DFT results

1. Zr₄ZnGaC₂ [P6̄m2]: MS-B86bl average DOS within approximately ±0.4 eV of the Fermi level 0.562 states/eV per atom
2. LaHfNbN₃ (100) surface [P2₁/m], slab thickness = 11.1 Å: GGA-PBEsol theoretical energy band gap 0.00 eV
3. half-Heusler VRuSb (110) surface, slab thickness = 6.3 Å: HISS (remark: doubtful: it includes the strain energy of another functional's geometry) specific surface energy 1.98 J m-2
4. ICl [Cm], neutral missing I atom (V_I) (next to 1 Cl and 1 I), 32 atoms per supercell: rVV10 total magnetization of the cell 0.956 μ_B, largest on-site spin moment 0.103 μ_B
5. Y₂PdCu₃Ga₄ [P4̄m2]: r²SCAN average DOS within approximately ±0.4 eV of the Fermi level 0.458 states/eV per atom
6. CrZnSF₅ [P1], neutral missing F atom (V_F) (site 8 of 10), pure-element reservoirs, 32-atom supercell: r²SCAN (remark: doubtful: a label or description may not fit the structure that was computed) formation enthalpy 2.59 eV
7. Zr₂Al₃ (110) surface [P4/m], slab thickness = 4.7 Å: GGA-PBEsol average DOS within approximately ±0.2 eV of the Fermi level 1.038 states/eV per atom
8. ZrTi4 [I4/m]: EAM (force field) elastic tensor component C44 54.95 GPa, Voigt-Reuss-Hill Poisson ratio ν_VRH 0.357, longitudinal acoustic velocity (polycrystalline average) 5.295 km s⁻¹, v_t (polycrystal) 2.499 km s⁻¹, Debye temperature from elastic constants 314.9 K
9. Zn₃SSe₂ [Cc], Cl substitutional on S (Cl_S), substituted fraction x = 1/6: HSE (remark: doubtful: it includes the strain energy of another functional's geometry) ΔE_sub 1.96 eV
10. Sc₃ZrGe₂C₂ [P3m1], Hf substitutional on Sc (Hf_Sc) (site 1 of 3), substituted fraction x = 1/12: HSEsol average DOS within approximately ±0.4 eV of the Fermi level 0.204 states/eV per atom
11. CuCd₂InS₄ (100) surface [I4̄2m], slab thickness = 11.3 Å: r²SCAN specific surface energy 1.01 J m-2
12. As₂Se₃ [C2/m], Ir substitutional on As (Ir_As) (3-fold site), substituted fraction x = 1/12: DFT-LDA (remark: doubtful: it includes the strain energy of another functional's geometry) ΔE_sub 0.61 eV